DFT results

We ran HSE06 hybrid DFT on Ba2Mn(BO3)2 (R-3m) and found that its calculated least direct gap is 5.06 eV.

When VCuK$_2$Se$_4$ (Fddd) is calculated with HSE06 hybrid DFT, the calculated least direct gap is 2.09 eV and the calculated band gap with spin-orbit coupling is 1.91 eV.

We ran r2SCAN meta-GGA on V$_5$Na$_3$Se$_{10}$ (P1) and found that its calculated least direct gap is 0.22 eV.

When Hg2In2PaI6 (C2/m) is calculated with HSE06 hybrid DFT, the calculated least direct gap is 2.56 eV.

When C$_{12}$H$_{10}$FN$_3$O (P2$_1$) is calculated with HSE06 hybrid DFT, the calculated least direct gap is 3.03 eV and the calculated band gap with spin-orbit coupling is 2.92 eV.

We ran r2SCAN+rVV10 on ThBrCl$_3$ (Cmcm) and found that its calculated least direct gap is 3.60 eV and its calculated band gap with spin-orbit coupling is 3.46 eV.

We ran HSE06 hybrid DFT on Pm$_2$Pb$_2$O$_7$ (Fd$\bar{3}$m) (remark: 4f levels left out) and found that its calculated least direct gap is 2.22 eV, its calculated band gap with spin-orbit coupling is 2.19 eV and its calculated least direct gap with spin-orbit coupling is 2.19 eV.

When AuRb$_4$HCl$_2$ (P2/m) is calculated with r2SCAN+rVV10, the calculated least direct gap is 2.88 eV and the calculated band gap with spin-orbit coupling is 2.76 eV.

When PaPbLi$_2$Cl$_8$ (P$\bar{1}$) is calculated with HSE06 hybrid DFT, the calculated least direct gap is 3.31 eV.

When PtLa$_2$Na$_2$O$_6$ (C2) is calculated with r2SCAN meta-GGA, the calculated least direct gap is 2.55 eV and the calculated band gap with spin-orbit coupling is 2.55 eV.

We ran HSE06 hybrid DFT on Ba5OSe4 (I4) and found that its calculated least direct gap is 3.10 eV, its calculated band gap with spin-orbit coupling is 2.79 eV and its calculated least direct gap with spin-orbit coupling is 2.93 eV.

We ran HSE06 hybrid DFT on MgBiNaS$_3$ (P2$_1$/m) and found that its calculated least direct gap is 2.42 eV, its calculated band gap with spin-orbit coupling is 1.66 eV and its calculated least direct gap with spin-orbit coupling is 1.66 eV.